Computed values

ωB97M-V/SMD//B3LYP-D4 with no outer waters predicts that the aqueous complexation of [Zr(OH)2(H2O)6]²⁺ by NH2OH yielding [Zr(NH2O)(OH)(H2O)5]²⁺ + 2 H2O (ligand, in any protonation state: hydroxylamine) (remark: not checked against measurements, and ωB97M-V/SMD's mean absolute error on binding constants is 8.1 log units) has a common logarithm of the reaction equilibrium constant at 25 °C of 7.3 and a standard molar Gibbs energy of reaction at 25 °C of -41.8 kJ/mol. ωB97M-V/SMD//B3LYP-D4 with no outer waters gives the ligand exchange [WO2(OH)2(H2O)2] + C4H6O6 → [WO(C4H4O6)(OH)2(H2O)] + 2 H2O in water (ligand, in any protonation state: L-tartrate) (remark: not checked against measurements, and ωB97M-V/SMD's mean absolute error on binding constants is 8.1 log units) a common logarithm of the reaction equilibrium constant at 25 °C of 4.4 and a standard molar Gibbs energy of reaction at 25 °C of -25.3 kJ/mol. ωB97M-V/C-PCM//B3LYP-D4 with no outer waters gives the aqueous equilibrium [NbO(OH)3(H2O)2] + NH2OH ⇌ [NbO(NH2OH)(OH)3(H2O)] + H2O (ligand, in any protonation state: hydroxylamine) (remark: not checked against measurements, and ωB97M-V/SMD's mean absolute error on binding constants is 8.1 log units) a common logarithm of the reaction equilibrium constant at 25 °C of 2.2. r2SCAN-D4/SMD//B3LYP-D4 with 12 explicit outer waters predicts that the aqueous equilibrium [VO2Cl(H2O)3] + Cl⁻ + H⁺ ⇌ [VOCl2(OH)(H2O)2] + H2O (remark: not checked against measurements, and ωB97M-V/SMD's mean absolute error on binding constants is 1.8 log units; a species may have a lower form) has a common logarithm of the reaction equilibrium constant at 25 °C of -3.3.